DFT results

r2SCAN meta-GGA gives barium manganese oxide (BaMn2O4) (space group #60) a formation energy of -2.4 eV/atom. r2SCAN meta-GGA gives indium gallium oxide (In2Ga4O9) (space group #165) a formation energy of -2.0 eV/atom. r2SCAN+rVV10 predicts that yttrium copper scandium telluride (YCu2ScTe4) (space group #156) has a formation energy of -1.0 eV/atom. r2SCAN meta-GGA predicts that CdMg2TeSe2 (space group #36) has a formation energy of -1.1 eV/atom. HSEsol predicts that Ag2CuTaTe4 (space group P-42m) has a formation energy of -0.3 eV/atom. r2SCAN meta-GGA gives CaGeTe2 (space group #166) a formation energy of -0.9 eV/atom. r2SCAN+rVV10 gives thallium yttrium telluride (TlYTe2) (space group #166) a formation energy of -1.2 eV/atom. HSE06 hybrid DFT predicts that NbHfNa3Si3O12 (space group #9) has a formation energy of -2.8 eV/atom.